Calculated properties

compound & space group & case & method & remark & result \\
\hline
Sn7Si5 & Pm & Mn substituting for Si (site 4 of 5), 1 in 10 & PBEsol & doubtful: the moment doesn't fit the electron count, so bands are partly filled on this k-mesh & net spin magnetisation per cell 3.594 μB; maximum site-projected spin moment 3.438 μB \\
Na₂CrO₄ & I-42m & neutral Na-site vacancy, 28-atom simulation cell & r2SCAN & - & net spin magnetisation per cell 1 μB; maximum site-projected spin moment 0.098 μB \\
Rb₂Mn₃S₄ & Ibam & neutral O interstitial, 36-atom simulation cell & SOGGA11 & not the ground state & net spin magnetisation per cell 58 μB; maximum site-projected spin moment 4.317 μB \\
Ba5Nb4O15 & P-3m1 & Li substituting for Nb (3-fold site), 1 in 4 & r2SCAN+rVV10 & - & net spin magnetisation per cell 2 μB; maximum site-projected spin moment 0.606 μB \\
CaAlB₃O₇ & Cmme & neutral Ca-site vacancy, 48-atom simulation cell & LDA & - & net spin magnetisation per cell 2 μB; maximum site-projected spin moment 0.242 μB \\
V₃O₇ & Pmmn & N incorporated on the O sublattice (site 1 of 3), on 1 of 28 sublattice sites & HLE16 & - & net spin magnetisation per cell 3 μB; maximum site-projected spin moment 1.294 μB \\
YScGa2N4 & P2/m & neutral Y vacancy, 32-atom cell & PBEsol+SOC & doubtful: the moment doesn't fit the electron count, so bands are partly filled on this k-mesh & net spin magnetisation per cell 2.559 μB; maximum site-projected spin moment 0.226 μB; maximum absolute m_orb over all atomic sites 0.000 μB \\
Cd₅ZnS₅Te & P3m1 & Tl incorporated on the Cd sublattice (site 3 of 5), on 1 of 20 sublattice sites & SCAN0 & doubtful & net spin magnetisation per cell 0.500 μB; maximum site-projected spin moment 0.133 μB \\
stannite-type Cu₂CdSnSe₄ & - & Co incorporated on the Cu sublattice, on 1 of 8 sublattice sites & r2SCAN+rVV10 & doubtful: the moment doesn't fit the electron count, so bands are partly filled on this k-mesh & net spin magnetisation per cell 2.37 μB; maximum site-projected spin moment 2.208 μB \\
Na₂TaVSe₄ & P-6m2 & I incorporated on the Se sublattice (3-fold site), on 1 of 16 sublattice sites & LC-ωPBE & doubtful & net spin magnetisation per cell 9 μB \\
RbSr₂O₆I & R-3 & Te incorporated on the I sublattice, on 1 of 4 sublattice sites & r2SCAN & - & net spin magnetisation per cell 1 μB; maximum site-projected spin moment 0.156 μB \\
Rb₂CrH₅ & P4/mmm & Co incorporated on the Cr sublattice, on 1 of 4 sublattice sites & r2SCAN+rVV10 & not the ground state & net spin magnetisation per cell 9 μB; maximum site-projected spin moment 2.366 μB \\